According to HSE06 hybrid DFT, alpha-NaNH2 [Fddd] has a computed VBM–CBM gap of 3.32 eV.

At the r2SCAN meta-GGA level, Pt5Hf3 [P4/mmm] shows a 5d-projected local density of states at the Fermi level per eV per hafnium atom of 0.45 and a 5d-projected local density of states at the Fermi level per eV per platinum atom of 0.15.

According to HSE06 hybrid DFT, BaZn2Se2O6Cl2 [R-3m] has a computed minimum direct band gap of 5.81 eV and a computed band-gap energy (incl. SOC) of 5.69 eV.

According to r²SCAN+rVV10, C20H10F8O4 [P-1] has a me* at 6° from the (100) plane normal of 1.8 m_e and a me* at 2° from b of 8.8 m_e.

According to r²SCAN+rVV10, C12H14Cl2N2OS [P-1] has an electron effective mass at 12° from the a axis of 6.9 m_e and a conduction-band effective mass 19° off the ac-plane normal of 24 m_e.

According to r2SCAN meta-GGA, Sn2Ga2In7 [C2/m] has an E_f of 0.08 eV/atom.

According to r2SCAN meta-GGA, Pd16SbP5 [P-1] has a volume of 14.8 A^3/atom.

At the r²SCAN+rVV10 level, Cu2PdSr8 [C2/m] shows a principal component of the electric field gradient at the palladium site of -2.43 ×10²¹ V/m², an EFG asymmetry parameter η at the Pd site of 0.63, a magnitude of CQ(Pd) of 38.7 MHz, a position of the highest-frequency peak in the palladium NQR spectrum of 10.9 MHz, a principal component of the electric field gradient at the copper site of 2.73 ×10²¹ V/m² and an EFG asymmetry parameter η at the Cu site of 0.99.

According to r²SCAN+rVV10, HgIn2PaI6 [R3] has an average partial charge on mercury by Bader partitioning of -0.02 e, an average partial charge on indium by Bader partitioning of 0.66 e, an average partial charge on protactinium by Bader partitioning of 2.08 e and an average partial charge on iodine by Bader partitioning of -0.56 e.

According to r2SCAN meta-GGA, Sn4Au3CaBa2 [P-4m2] has a Ba 5p orbital occupancy per atom of 6.0, a mean energy of the filled barium 5p states measured from the Fermi level of -13.66 eV, an Au 5d orbital occupancy per atom of 9.7, a mean energy of the filled gold 5d states measured from the Fermi level of -4.60 eV, a Sn 5s orbital occupancy per atom of 1.7 and a mean energy of the filled tin 5s states measured from the Fermi level of -7.00 eV.

According to r2SCAN meta-GGA, InNiNb [I4mm] has a bare Drude plasma energy of 4.22 eV, a smallest principal Drude plasma energy ħω_p of 4.16 eV, a lowest plasmon energy ħω_pl of 14.60 eV, a solar absorptance of an opaque sample of 46 %, a luminous transmittance of a 10 nm thick film of 17 % and a spectral width of the hyperbolic regime of 0.00 eV.

At the r²SCAN with spin–orbit coupling level, TcTlKCl6 [P-31c] shows a MAE per unit volume of 0.063 MJ/m³ and an E_MAE of 0.11 meV per magnetic atom.

At the r²SCAN+rVV10 level, C6H4BrClO [P21/c] shows an average partial charge on carbon by Bader partitioning of 0.09 e, an average partial charge on hydrogen by Bader partitioning of 0.23 e, an average partial charge on oxygen by Bader partitioning of -1.22 e, an average partial charge on bromine by Bader partitioning of -0.03 e and an average partial charge on chlorine by Bader partitioning of -0.23 e.

At the r²SCAN+rVV10 level, wurtzite mercuric telluride shows an E_f of -0.15 eV/atom. When HgTe (F-43m) is measured, the formation enthalpy is -33.89 kJ/mol, or -0.1756 eV/atom.

At the r2SCAN meta-GGA level, Au2PdMg5 [Pbam] shows a bulk modulus K of 75 GPa.

At the r2SCAN meta-GGA level, Al7Sc [Fm-3m] shows an ε2^inter(3 eV) of 16 and an ε2^inter(5 eV) of 5.6.